Compound & Space group & System & Theory & Result \\
\hline
NaBH$_{4}$ & No. 137 & (001) surface plane, 14.5-Å-thick slab & PBEsol+D3(BJ) & surface formation energy 0.32 J/m2 \\
ZrSn2S6 & C2/m & sheet, 2 layers & HSE06@PBE & electron affinity (EA) 5.34 eV \\
ordered AlSb$_{0.5}$P$_{0.5}$ & No. 115 & - & r2SCAN & hole effective mass m$_{h}$* harmonically averaged over directions 0.259 m_0; highest Gamma-point phonon wavenumber of the calculated cell 388.0 cm⁻¹; AlSb–AlP mixing energy (F$\bar{4}$3m endmembers as reference) 80.64 meV/atom \\
TiSnSe$_{4}$ & No. 10 & two-dimensional structure, 1L & rVV10 & electronic DOS in a window of about ±0.2 eV centered on the Fermi energy 0.256 states/eV per atom \\